harmonic transition-state theory on RPBE//rev-vdW-DF2 gives the surface step CH<sub>3</sub>CH<sub>2</sub>OH* + F* → CH<sub>3</sub>CH<sub>2</sub>O* + HF* on an Rh(111) slab carrying 9.9 preadsorbed F atoms per nm² (1.01 nm² of surface per periodic cell) a log10 of the forward rate constant in s⁻¹ (200 °C, per site at unit coverages) of 6.0, a log10 of the forward rate constant in s⁻¹ (300 °C, per site at unit coverages) of 7.2 and a log10 of the forward rate constant in s⁻¹ (400 °C, per site at unit coverages) of 8.0.

harmonic transition-state theory on r²SCAN+rVV10//rev-vdW-DF2 predicts that the reaction CH3CH(CH3)OH* → CH3C(CH3)OH* + H* on Ir(111) precovered with 2.5 Me-amd per nm² (1.61 nm² cell, Me-amd: N,N'-dimethylacetamidinate) (remark: the same calculation in rev-vdW-DF2 missed its lab check on clean surfaces' barriers; may be too fast, as any rise to the separated fragments isn't counted) has a log10 of the forward rate constant in s⁻¹ (200 °C) of 3.9, a log10 of the forward rate constant in s⁻¹ (300 °C) of 5.3 and a log10 of the forward rate constant in s⁻¹ (400 °C) of 6.3.